Task: estimate the r²SCAN ΔSCF on r²SCAN+rVV10 geometries result for a Xe atom (no bond to the surface) of reacted XeF2 (split into Xe (with no bond to the surface) and 2 × F (on La)) on hydroxylated hexagonal La2O3(0001), with 10.0 OH per nm² (coverage 0.83 per nm²) (remark: not checked against measurements; one of several forms of this termination; the surface is metastable, as it has a lower form; other products may be lower; a little less sure, as it converged slowly).
Answer: core-level Xe 3d5/2 binding-energy shift (relative to Xe bonded to 2 F in gaseous XeF2) -4.94 eV and final-state (screening) part of the Xe 3d5/2 shift (relative to Xe bonded to 2 F in gaseous XeF2) -0.93 eV